Calculated properties

BaGe2P2 (#105), self-trapped hole polaron; r2SCAN (remark: no self-trapped carrier was found); trapping energy 0.00 eV
Sc2SeS2 (Immm), self-trapped electron; r2SCAN (remark: no self-trapped carrier was found); trapping energy 0.00 eV
LiNb3O8 (Cmcm), self-trapped hole; r2SCAN; trapping energy 0.77 eV; level above valence band 2.00 eV; distortion energy 1.23 eV; hopping barrier 0.24 eV
alpha-iron tetraphosphide, self-trapped hole polaron; r2SCAN (remark: no self-trapped carrier was found); trapping energy 0.00 eV
Cu2GaAlSe2S2 (C2), self-trapped hole; r2SCAN (remark: no self-trapped carrier was found); trapping energy 0.00 eV
α-quartz germania, self-trapped hole polaron; r2SCAN; trapping energy 0.81 eV; level above valence band 2.12 eV; distortion energy 1.31 eV; hopping barrier 0.22 eV
silver hexaselenohypodiphosphate (#19), self-trapped hole polaron; r2SCAN (remark: no self-trapped carrier was found); trapping energy 0.00 eV
Al2SbAs (I-42d), self-trapped electron; r2SCAN+rVV10 (remark: no self-trapped carrier was found); trapping energy 0.00 eV
2H-cuprous aluminate, self-trapped hole polaron; r2SCAN (remark: no self-trapped carrier was found); trapping energy 0.00 eV
CsOH·3H2O (#14), self-trapped hole polaron; r2SCAN+rVV10; trapping energy 1.72 eV; level above valence band 4.01 eV; distortion energy 2.29 eV
MgZn2N2 (magnesium zinc nitride) (#164), self-trapped hole polaron; r2SCAN (remark: no self-trapped carrier was found); trapping energy 0.00 eV
Cs2Ac2ZrSe6 (cesium actinium zirconium selenide) (#12), self-trapped hole polaron; r2SCAN+rVV10; trapping energy 0.20 eV; level above valence band 0.99 eV; distortion energy 0.79 eV
intermetallic Ba2CaBi2 (#36), self-trapped hole polaron; r2SCAN+rVV10 (remark: no self-trapped carrier was found); trapping energy 0.00 eV
InGa3N4 (indium gallium nitride) (#156), self-localized electron; r2SCAN (remark: no self-trapped carrier was found); trapping energy 0.00 eV
half-Heusler yttrium palladium bismuthide, self-trapped hole polaron; r2SCAN (remark: no self-trapped carrier was found); trapping energy 0.00 eV
CdAsP (#24), self-localized electron; r2SCAN (remark: no self-trapped carrier was found); trapping energy 0.00 eV
strontium hafnate (#62), self-localized electron; r2SCAN (remark: no self-trapped carrier was found); trapping energy 0.00 eV
Bi2Te2O5(TeO3)2 (P21/c), self-trapped hole; r2SCAN; trapping energy 0.53 eV; level above valence band 1.55 eV; distortion energy 1.02 eV; hopping barrier 0.21 eV
Cd2GeSiAs4 (#82), self-localized electron; r2SCAN+rVV10 (remark: no self-trapped carrier was found); trapping energy 0.00 eV
ZnBeSi2N4 (#82), self-localized electron; r2SCAN (remark: no self-trapped carrier was found); trapping energy 0.00 eV
Ca4SiN4 (#14), self-localized electron; r2SCAN (remark: no self-trapped carrier was found); trapping energy 0.00 eV
cuprite-type silver(I) oxide, self-localized electron; r2SCAN (remark: no self-trapped carrier was found); trapping energy 0.00 eV
MgPt3O6 (Cmmm), self-trapped electron; r2SCAN (remark: no self-trapped carrier was found); trapping energy 0.00 eV
MgCdTe2 (magnesium cadmium telluride) (#156), self-localized electron; r2SCAN+rVV10 (remark: no self-trapped carrier was found); trapping energy 0.00 eV